r²SCAN on HSE06 geometries gives a pair made of interstitial F and substitutional Al on the Si site in 4H-SiC (4H polytype, charge -1, spin 1/2, on the hexagonal site of Si, about C1 symmetry, nucleus: C with 4 Si at 1.87 to 1.89 Å, 2.81 Å from the atom with the most spin) (remark: this charge is never the stable one; in a test radical the isotropic part was over 25% off the all-electron value) an isotropic ¹³C hyperfine coupling constant of 27.4 MHz and an axial component b of the carbon-13 hyperfine tensor (A∥ = a + 2b) of 6.47 MHz.